First-principles data

Calculations on a (110)-oriented cubic RbKNaSb surface (space group F-43m, No. 216) (d<sub>slab</sub> = 8.6 Å) with PBEsol yield an electron affinity χ of 1.98 eV. Calculations on the (100) surface of Ni2Ge3O8 (space group C2/m) (9.4 Å film) with HSE06 yield an electron affinity χ of 2.45 eV. Calculations on a sheet of orthorhombic ordered ScOCl<sub>0.5</sub>Br<sub>0.5</sub> (space group Pmm2, No. 25) (1 layer thick) with r2SCAN+D3(BJ) (remark: doubtful) yield an electron affinity χ of 3.94 eV. Calculations on the (10-10) surface of PbAl2ZrO6 (space group P-3m1) (9.0 Å film) with PBEsol yield an electron affinity χ of 3.15 eV. Calculations on the (11-20) surface of BaCaS2 (space group P63/mmc) (8.3 Å film) with PBEsol yield an electron affinity χ of 1.76 eV. With PBEsol, we obtain for a (100)-oriented monoclinic CaTl<sub>2</sub>Br<sub>4</sub> surface (space group C2/m, No. 12) (d<sub>slab</sub> = 12.2 Å) an electron affinity χ of 2.93 eV. Calculations on a (110) slab of sodium lithium zinc selenide (NaLiZnSe2) (space group #12) (15.2 Å thin film) with PBEsol yield an electron affinity χ of 3.28 eV. With HSE06, we obtain for a (001)-oriented monoclinic UCrO<sub>4</sub> surface (space group P2<sub>1</sub>/c, No. 14) (d<sub>slab</sub> = 10.7 Å) an electron affinity χ of 2.46 eV. Calculations on a (001)-oriented monoclinic SrPO<sub>3</sub>F surface (space group P2<sub>1</sub>/c, No. 14) (d<sub>slab</sub> = 3.4 Å) with r2SCAN+D3(BJ)-ATM yield an electron affinity χ of 1.38 eV. Calculations on a (100)-oriented tetragonal Rb<sub>2</sub>SiH<sub>5</sub>F surface (space group I4mm, No. 107) (d<sub>slab</sub> = 8.6 Å) with HSEsol yield an electron affinity χ of 1.45 eV. With HSEsol, we obtain for a (110)-oriented orthorhombic Sb<sub>2</sub>OS<sub>2</sub> surface (space group Cmc2<sub>1</sub>, No. 36) (d<sub>slab</sub> = 3.7 Å) an electron affinity χ of 3.95 eV. Calculations on the (001) surface of RbNaCdO2 (space group C2/c) (9.6 Å film) with BEEF-vdW yield an electron affinity χ of 2.46 eV. With v2-sregTM, we obtain for the (11-20) surface of SrZrPI (space group R3m) (8.1 Å film) an electron affinity χ of 2.34 eV. With HSEsol, we obtain for a (100)-oriented triclinic Rb<sub>2</sub>AgPS<sub>4</sub> surface (space group P-1, No. 2) (d<sub>slab</sub> = 11.5 Å) an electron affinity χ of 1.39 eV. With PBEsol, we obtain for a (010)-oriented orthorhombic MgCN<sub>2</sub> surface (space group Pnma, No. 62) (d<sub>slab</sub> = 4.9 Å) an electron affinity χ of 1.89 eV. Calculations on a (010)-oriented monoclinic Cs<sub>2</sub>BaCd<sub>2</sub>Te<sub>4</sub> surface (space group C2/m, No. 12) (d<sub>slab</sub> = 9.4 Å) with PBEsol yield an electron affinity χ of 2.72 eV. Calculations on a (001) film of NaP (about 10 Å thick) with LDA yield an electron affinity χ of 1.79 eV. Calculations on the (110) surface of MgCdSSe (space group P4/mmm) (16.3 Å film) with r2SCAN+SOC yield an electron affinity χ of 4.66 eV. With HSE03, we obtain for the (11-20) surface of CdInPS (space group R3m) (4.1 Å film) an electron affinity χ of 3.43 eV. Calculations on a (100) film of PtSnSe (approx. thickness 9 Å, Si instead of the outermost Sn) with HSE06 yield an electron affinity χ of 4.55 eV. With LDA, we obtain for a sheet of ReSTe (space group P-1) (2 layers) an electron affinity χ of 4.29 eV. Calculations on a (001)-oriented tetragonal K<sub>2</sub>MgGeSe<sub>4</sub> surface (space group I-42m, No. 121) (d<sub>slab</sub> = 10.0 Å) with PBEsol yield an electron affinity χ of 4.66 eV. With rev-vdW-DF2, we obtain for a sheet of monoclinic Mg<sub>2</sub>VBr<sub>6</sub> (space group C2/m, No. 12) (1 layer thick) an electron affinity χ of 3.50 eV. Calculations on a (110) film of Fr2Se (about 15 Å thick, with Cs for the outermost Fr) with HSE12 yield an electron affinity χ of 1.41 eV. With r2SCAN+D4, we obtain for a (001)-oriented tetragonal CsAgCl<sub>2</sub> surface (d<sub>slab</sub> = 9.7 Å) an electron affinity χ of 2.42 eV. With HSE06, we obtain for a (11-20)-oriented rhombohedral ordered Cd<sub>0.4</sub>Zn<sub>0.6</sub>S<sub>0.4</sub>Se<sub>0.6</sub> surface (space group R3m, No. 160) (d<sub>slab</sub> = 6.0 Å) an electron affinity χ of 3.58 eV. Calculations on a sheet of triclinic ScSe<sub>2</sub> (space group P-1, No. 2) (3L) with HSE06+D3 yield an electron affinity χ of 4.39 eV. With PBEsol, we obtain for a (010)-oriented monoclinic YSeO<sub>3</sub>F surface (space group P2<sub>1</sub>/m, No. 11) (d<sub>slab</sub> = 7.0 Å) an electron affinity χ of 2.59 eV. Calculations on a (100) film of FeSb<sub>2</sub>O<sub>6</sub> (approx. thickness 9 Å, S instead of the outermost O) with HISS (remark: doubtful: this k-mesh is coarse for a metal) yield an electron affinity χ of 6.17 eV. With r2SCAN, we obtain for a (11-20)-oriented rhombohedral Pb<sub>4</sub>CdSTe<sub>4</sub> surface (space group R-3m, No. 166) (d<sub>slab</sub> = 8.8 Å) an electron affinity χ of 3.64 eV. Calculations on a (100)-oriented tetragonal NaAg<sub>4</sub>Cl<sub>5</sub> surface (space group I4/mmm, No. 139) (d<sub>slab</sub> = 3.9 Å) with vdW-DF-cx yield an electron affinity χ of 3.66 eV. Calculations on the (010) surface of Rb2ZrCl4Br2 (space group C2/m) (10.9 Å film) with r2SCAN+SOC yield an electron affinity χ of 3.65 eV.